Simulation summary

Q: What does transition-state theory on optB88-vdW//r²SCAN+rVV10 (no better than guessing on published processes) give for the initial uptake of (1-ethyl-1,4-cyclohexadiene)(ethylbenzene)ruthenium after the inhibitor butylphosphonic acid (100 Pa; a layer with a one-molecule gap in each cell wherever it stays) on TiN(100) (bare) versus OH-terminated a-SiO2 at 4.1 per nm² (10 Pa precursor partial pressure) (remark: r2SCAN+rVV10 missed its lab check on sticking probabilities; first steps on ideal surfaces, not a film's selectivity; one patch of a glass that a learned potential made; the limits are for a further step that takes 1 s or no time; the reference surface relaxed to a lower form; the slab has a lower form; this approach missed its lab check on selectivity; uptake on SiO2 is rough; uptake on TiN(100) may be too low)?
A: The log₁₀ of uptake rate on TiN(100) over SiO2 (lower limit, 150 °C) is -64.7, the log₁₀ of uptake rate on TiN(100) over SiO2 (lower limit, 250 °C) is -42.2, the log₁₀ of uptake rate on TiN(100) over SiO2 (lower limit, 350 °C) is -35.2, the log10(r_TiN(100)/r_SiO2) upper bound (150 °C) is -40.3, the log10(r_TiN(100)/r_SiO2) upper bound (250 °C) is -33.7 and the log10(r_TiN(100)/r_SiO2) upper bound (350 °C) is -29.1.